DFT results

## cubic GaAs, titanium interstitial, charge +1, spin 3/2, about Td symmetry, nucleus: As with 4 Ga at 2.45 to 2.46 Å, 6.34 Å from the atom with the most spin, mean of 24 alike
DD-PBE0 on HSE06 geometries results
remark: the isotropic part lacks core polarization
⁷⁵As isotropic hyperfine coupling constant a_iso: 3.11 MHz
⁷⁵As anisotropic hyperfine constant b (A∥ = a + 2b): 0.26 MHz